First-principles data

Within harmonic transition-state theory on optB88-vdW//rev-vdW-DF2, the reaction Ru(cymene)(tmm)* → Ru(cymene)* + tmm* on Ru(0001) precovered with 10.1 H per nm² (1.59 nm² cell, cymene: p-cymene, tmm: trimethylenemethane) (remark: the same calculation in rev-vdW-DF2 missed its lab check on clean surfaces' barriers; the search may have missed a lower arrangement of the layer; the path may rise further; only an estimate, as no saddle converged; may be too fast, as any rise to the separated fragments isn't counted) is found to have a log10 of the forward rate constant in s⁻¹ (200 °C) of 10.4, a log10 of the forward rate constant in s⁻¹ (300 °C) of 10.9 and a log10 of the forward rate constant in s⁻¹ (400 °C) of 11.2.
the Hf(HCl)(NH)Cl* fragmentation step giving Hf(NH)Cl* + HCl* on a HfN(100) slab with an Hf/N mixed termination was studied in harmonic transition-state theory on optB88-vdW//rev-vdW-DF2 (remark: the same calculation in rev-vdW-DF2 missed its lab check on barriers; freeing the products takes more than this barrier; a reactant or product has no intact minimum; further bonds break past the saddle), where its log10 of the forward rate constant in s⁻¹ (200 °C) equals 10.6, its log10 of the forward rate constant in s⁻¹ (300 °C) equals 10.9 and its log10 of the forward rate constant in s⁻¹ (400 °C) equals 11.1.
Within harmonic transition-state theory on rev-vdW-DF2, cyclo[CCCH2CH2CCCH2CH]* → cyclo[CCCH2CH2CCCHCH]* + H* on Ir(100) (remark: this method missed its lab check on barriers) is found to have a log10 of the forward rate constant in s⁻¹ (200 °C) of 3.8, a log10 of the forward rate constant in s⁻¹ (300 °C) of 5.6, a log10 of the forward rate constant in s⁻¹ (400 °C) of 6.9 and a log10 of the backward rate constant in s⁻¹ (300 °C, per site at unit coverages) of 3.1.
cyclo[CH2CHCHCHCHCH]* decomposition to C6H6* and adsorbed atomic hydrogen on the (100) surface of rhodium was studied in harmonic transition-state theory on r2SCAN+rVV10//rev-vdW-DF2 (remark: the same calculation in rev-vdW-DF2 missed its lab check on barriers; the saddle is mainly another motion than the bond's breaking), where its log10 of the forward rate constant in s⁻¹ (200 °C) equals 11.1, its log10 of the forward rate constant in s⁻¹ (300 °C) equals 11.3, its log10 of the forward rate constant in s⁻¹ (400 °C) equals 11.5 and its log10 of the backward rate constant in s⁻¹ (300 °C, per site at unit coverages) equals 1.7.
Cl loss from WOCl4* to form WOCl3* and Cl* on the Si-terminated (112) facet of tetragonal-phase WSi2 already carrying 14.5 Si adatoms per nm² (1.24 nm² cell) was studied in harmonic transition-state theory on r2SCAN+rVV10//rev-vdW-DF2 (remark: the same calculation in rev-vdW-DF2 missed its lab check on clean surfaces' barriers; the surface itself rearranges; the layer rearranges into a lower form than its reference; the search may have missed a lower arrangement of the layer; the barrier may be too low, as DFT didn't follow the whole path), where its log10 of the forward rate constant in s⁻¹ (200 °C) equals 10.8, its log10 of the forward rate constant in s⁻¹ (300 °C) equals 11.1, its log10 of the forward rate constant in s⁻¹ (400 °C) equals 11.3, its log10 of the backward rate constant in s⁻¹ (300 °C, per site at unit coverages) equals -0.8 and its log10 of the reaction probability per collision from the gas (300 °C) equals 0.0.
Within harmonic transition-state theory on optB88-vdW//rev-vdW-DF2, the surface reaction MoOCl_ads → MoO_ads + Cl_ads on tetragonal MoSi2(110) terminated by both Mo and Si atoms (remark: the same calculation in rev-vdW-DF2 missed its lab check on barriers) is found to have a log10 of the forward rate constant in s⁻¹ (200 °C) of -6.5, a log10 of the forward rate constant in s⁻¹ (300 °C) of -3.2, a log10 of the forward rate constant in s⁻¹ (400 °C) of -0.8 and a log10 of the backward rate constant in s⁻¹ (300 °C, per site at unit coverages) of 7.2.
Within harmonic transition-state theory on r2SCAN+rVV10//rev-vdW-DF2, the reaction HI* → H* + I* on Mo(321) precovered with 6.3 I per nm² (1.11 nm² cell) (remark: the same calculation in rev-vdW-DF2 missed its lab check on clean surfaces' barriers; an adsorbed state may be short-lived) is found to have a log10 of the forward rate constant in s⁻¹ (200 °C) of 12.5, a log10 of the forward rate constant in s⁻¹ (300 °C) of 12.6 and a log10 of the forward rate constant in s⁻¹ (400 °C) of 12.7.
Within harmonic transition-state theory on RPBE//rev-vdW-DF2, Zr(CH3)2* dissociation to Zr(CH3)* and CH3* on the Si termination of ZrSi2(021) (c < a < b setting) (remark: the barrier may be too low, as DFT didn't follow the whole path) is found to have a log10 of the forward rate constant in s⁻¹ (200 °C) of 10.3, a log10 of the forward rate constant in s⁻¹ (300 °C) of 10.7, a log10 of the forward rate constant in s⁻¹ (400 °C) of 11.0 and a log10 of the backward rate constant in s⁻¹ (300 °C, per site at unit coverages) of 4.1.